Calculated properties

Sc<sub>6</sub>IrAg<sub>5</sub> (Immm, No. 71), Cd<sub>Ag</sub> (site 1 of 3), substituted fraction x = 1/10 by SG4 → DOS near E<sub>F</sub> (about ±0.4 eV) 0.819 states/eV per atom